HSE12s gives a neutral Se-on-Si antisite (next to 2 Se and 2 Si) in a sheet of Si2Se (24-atom cell) (remark: doubtful) an ionization potential of 5.3 eV. PBEsol predicts that La3PdSn3Ge2 [P-62m] has a density of states within about 0.2 eV of the Fermi level of 0.572 states/eV per atom. PBEsol+D3 predicts that a Cd2HgS3(100) slab [Cmc21] (t_film = 6.2 Å) has an electron affinity of 4.1 eV. TM gives a strontium arsenide(010) slab [Immm] (t_film = 8.9 Å) an ionization potential of 3.1 eV. r2SCAN gives Pb3GeSi4C4Sn4 [C2] a mean distance from Ge to its 4 nearest neighbours of 2.605 Å and a mean distance from Pb to its 4 nearest neighbours of 2.749 Å. HISS gives the (100) surface of Sc2RuZn4 [P4/nmm] (13.4 Å film) a work function of 4.0 eV. PBEsol gives a MnCu4In(10-10) slab [P63mc] (t_film = 8.4 Å) a magnetic moment of 0.7 μB/atom. HSE06 gives boron incorporated on the copper sublattice in chalcopyrite copper thiogallate [I-42d, tetragonal] (1 in 8) (remark: doubtful: it includes the strain energy of another functional's geometry) a substitution energy of 4.2 eV.